First-principles data

According to HSE12s, CaCrBr6 [R-3] has an elastic stiffness constant C11 of 32.95 GPa, an elastic stiffness constant C12 of 15.65 GPa, an elastic stiffness constant C13 of 15.87 GPa, an elastic stiffness constant C33 of 38.66 GPa and a largest atomic spin magnetic moment of 3.068 μB.
According to SevenNet-l3i5 (machine-learned potential), ScAl6BP8 [P3m1] has an elastic stiffness constant C11 of 109.4 GPa, an elastic stiffness constant C12 of 68.89 GPa, an elastic stiffness constant C13 of 53.58 GPa, an elastic stiffness constant C33 of 177.7 GPa and an elastic stiffness constant C44 of -3.92 GPa.
According to vdW-DF3-opt1, Zr2Pt6B [Fm-3m] (remark: doubtful: the cell is unstable against strain in DFT) has an elastic stiffness constant C11 of 269.0 GPa, an elastic stiffness constant C12 of 209.1 GPa and an elastic stiffness constant C44 of -229.5 GPa.
At the HSE06 level, Os6BSi2 [P-62m] (remark: doubtful: the cell is unstable against strain in DFT) shows an elastic stiffness constant C11 of 366.7 GPa, an elastic stiffness constant C12 of 474.0 GPa, an elastic stiffness constant C13 of 216.3 GPa, an elastic stiffness constant C33 of 676.4 GPa and an elastic stiffness constant C44 of 176.0 GPa.